## CoIn4 (space group Ibam, no. 72), same cell size and shape as Mg4Co
r2SCAN results
remark: doubtful
net magnetic moment μ: 0.23 μB per atom

## CaCo5 (space group P6/mmm)
MGGAC results
remark: doubtful: the cells may be in different spin or electronic states, so their differences needn't come from the stated change
net magnetic moment μ: 1.44 μB per atom

## TeV (space group Cmcm, no. 63), under biaxial strain of +1% in the (001) plane
HSE12s results
net magnetic moment μ: 0.00 μB per atom

## F6HoNaRb2 (space group I4/m, no. 87)
HSE06 results
net magnetic moment μ: 0.40 μB per atom

## Al2FeIr2MnNb2 (space group P-4m2, no. 115), under biaxial strain of +0.75% in the (001) plane
LDA results
net magnetic moment μ: 0.10 μB per atom

## V4HgO10 (space group Amm2), on the lattice of V4ZnO10
r2SCAN results
net magnetic moment μ: 0.13 μB per atom

## TbPtAs (space group F-43m)
PBEsol results
net magnetic moment μ: 2.00 μB per atom

## Fe3CoPt2 (space group C2/m)
PBEsol results
net magnetic moment μ: 1.72 μB per atom